Calculated properties

compound, theory, remark, result
single Ta atom adsorbed at a close-packed step of Pt(100), RPBE, "the same calculation in r2SCAN+rVV10 missed its lab check on barriers; the adatom is metastable, as it's lower once it enters or rearranges the surface", "hopping barrier on the upper terrace 1.965 eV; hopping barrier along the step's foot 1.005 eV; barrier for descending the step by a hop, from its upper edge 2.170 eV; Ehrlich-Schwoebel barrier by a hop (descent saddle less terrace saddle) 0.479 eV; barrier for descending the step by exchange, from its upper edge 0.134 eV; Ehrlich-Schwoebel barrier by exchange (descent saddle less terrace saddle) -1.557 eV"
"Sn/Au(111) (single adatom, B step, triangular microfacet)", PBEsol, the same calculation in r2SCAN+rVV10 missed its lab check on barriers, "hopping barrier on the upper terrace 0.106 eV; hopping barrier along the step's foot 0.353 eV; barrier for descending the step by a hop, from its upper edge 0.464 eV; Ehrlich-Schwoebel barrier by a hop (descent saddle less terrace saddle) 0.304 eV; barrier for descending the step by exchange, from its upper edge 0.120 eV; Ehrlich-Schwoebel barrier by exchange (descent saddle less terrace saddle) -0.039 eV"
single Ru atom adsorbed at a close-packed step of Ag(100), RPBE, "the same calculation in r2SCAN+rVV10 missed its lab check on barriers; the adatom is metastable, as it's lower once it enters or rearranges the surface", "hopping barrier on the upper terrace 0.736 eV; hopping barrier along the step's foot 0.436 eV; barrier for descending the step by a hop, from its upper edge 0.967 eV; Ehrlich-Schwoebel barrier by a hop (descent saddle less terrace saddle) 0.234 eV; barrier for descending the step by exchange, from its upper edge 0.207 eV; Ehrlich-Schwoebel barrier by exchange (descent saddle less terrace saddle) -0.526 eV"
a single Pd adatom at a close-packed step of Ta(110), r2SCAN+rVV10, this method missed its lab check on barriers; the program warned about an electronic state; the slab's magnetism may be an artefact, "hopping barrier on the upper terrace 0.548 eV; barrier for descending the step by a hop, from its upper edge 1.180 eV; Ehrlich-Schwoebel barrier by a hop (descent saddle less terrace saddle) 0.771 eV; barrier for descending the step by exchange, from its upper edge 1.120 eV; Ehrlich-Schwoebel barrier by exchange (descent saddle less terrace saddle) 0.710 eV"
"Ta/Zn(0001) (single adatom, B step, triangular microfacet)", RPBE, the same calculation in r2SCAN+rVV10 missed its lab check on barriers, hopping barrier on the upper terrace 1.206 eV
a single Pd adatom at a close-packed step of Nb(110), RPBE, the same calculation in r2SCAN+rVV10 missed its lab check on barriers; the slab's magnetism may be an artefact, "hopping barrier on the upper terrace 0.411 eV; hopping barrier along the step's foot 0.405 eV; barrier for descending the step by a hop, from its upper edge 0.878 eV; Ehrlich-Schwoebel barrier by a hop (descent saddle less terrace saddle) 0.594 eV; barrier for descending the step by exchange, from its upper edge 0.905 eV; Ehrlich-Schwoebel barrier by exchange (descent saddle less terrace saddle) 0.620 eV"
a single Fe adatom at an A step (with a square microfacet) of Cu(111), RPBE, the same calculation in r2SCAN+rVV10 missed its lab check on barriers, "hopping barrier on the upper terrace 0.059 eV; hopping barrier along the step's foot 0.272 eV; barrier for descending the step by a hop, from its upper edge 0.611 eV; Ehrlich-Schwoebel barrier by a hop (descent saddle less terrace saddle) 0.554 eV; barrier for descending the step by exchange, from its upper edge 0.284 eV; Ehrlich-Schwoebel barrier by exchange (descent saddle less terrace saddle) 0.227 eV"
a single Ni adatom at a B step (with a triangular microfacet) of Ir(111), PBEsol, the same calculation in r2SCAN+rVV10 missed its lab check on barriers, "hopping barrier on the upper terrace 0.240 eV; hopping barrier along the step's foot 0.637 eV; barrier for descending the step by a hop, from its upper edge 0.434 eV; Ehrlich-Schwoebel barrier by a hop (descent saddle less terrace saddle) 0.172 eV; barrier for descending the step by exchange, from its upper edge 0.975 eV; Ehrlich-Schwoebel barrier by exchange (descent saddle less terrace saddle) 0.713 eV"
"Co/Al(111) (single adatom, B step, triangular microfacet)", RPBE, "the same calculation in r2SCAN+rVV10 missed its lab check on barriers; the adatom is metastable, as it's lower once it enters or rearranges the surface; it may sink or react before it hops", "hopping barrier on the upper terrace 0.177 eV; barrier for descending the step by a hop, from its upper edge 0.362 eV; Ehrlich-Schwoebel barrier by a hop (descent saddle less terrace saddle) 0.351 eV; barrier for descending the step by exchange, from its upper edge 0.011 eV; Ehrlich-Schwoebel barrier by exchange (descent saddle less terrace saddle) 0.000 eV"
"single Ti atom adsorbed at an A-type, square-microfaceted step of Hf(0001)", RPBE, the same calculation in r2SCAN+rVV10 missed its lab check on barriers; the slab's magnetism may be an artefact, "hopping barrier on the upper terrace 0.100 eV; hopping barrier along the step's foot 0.470 eV; barrier for descending the step by a hop, from its upper edge 1.321 eV; Ehrlich-Schwoebel barrier by a hop (descent saddle less terrace saddle) 1.222 eV; barrier for descending the step by exchange, from its upper edge 0.769 eV; Ehrlich-Schwoebel barrier by exchange (descent saddle less terrace saddle) 0.669 eV"